formula  symmetry  system  functional  result
Fe3Al2  Fdd2  -  r2SCAN meta-GGA  N(E) within ~0.2 eV of EF 0.522 states/eV per atom; near-EF spin polarization -51.74 %; largest local magnetic moment (spin contribution) 2.486 μ_B
HfTiN (11-20) surface  P3m1  9.3 Å thick  r2SCAN+SOC  N(E) within ~0.2 eV of EF 0.693 states/eV per atom
IrAu8  I4/mmm  -  r2SCAN+SOC  N(E) within ~0.2 eV of EF 0.530 states/eV per atom
ordered IrIn0.2Ga0.8 (110) surface  P4/mmm  8.5 Å thick  DFT (PBEsol)  N(E) within ~0.2 eV of EF 0.490 states/eV per atom
Ta2WMo2 (010) surface  Fmm2  6.8 Å thick  optB88-vdW  N(E) within ~0.2 eV of EF 1.010 states/eV per atom
YScPd2Ga2 (11-20) surface  P-3m1  8.8 Å thick  DFT (PBEsol)  N(E) within ~0.2 eV of EF 0.843 states/eV per atom
La8Al2Ge  C2/m  (010) surface, 7.8 Å film  DFT-LDA  N(E) within ~0.2 eV of EF 1.231 states/eV per atom
Zr3TaSe8  C2/m  2D slab, 1-layer slab  TM  N(E) within ~0.2 eV of EF 0.321 states/eV per atom
V2RhPt3  Pmm2  -  r2SCAN meta-GGA  N(E) within ~0.2 eV of EF 0.736 states/eV per atom
RhCoCu2Al6 (11-20) surface  P3m1  6.1 Å thick  HSE06 hybrid DFT  N(E) within ~0.2 eV of EF 0.450 states/eV per atom
TaWO4  -  slab model of the (100) surface, approximately 8 Å in thickness, {001}-oriented in the parent tetragonal frame, molybdenum in place of the outermost tantalum  r2SCAN meta-GGA  N(E) within ~0.2 eV of EF 0.253 states/eV per atom
Heusler alloy TiRu2Ge (110) surface  -  8.5 Å thick  r2SCAN+SOC  N(E) within ~0.2 eV of EF 0.474 states/eV per atom